Formula; Symmetry; System; Functional; Calculated band gap [eV]
ordered Ba₀.₅Ca₀.₅ZnBi₂; Imma; on the lattice of BaCaCd2Bi4; HSE; 0.00